Calculated properties

| Formula | Space group | Method | Density of states within about 0.2 eV of the Fermi level [states/eV per atom] | Mean Fermi velocity [10⁵ m/s] |
|---|---|---|---|---|
| CSi3 | P3m1 | DFT (PBE) | 0.211 | 5.120 |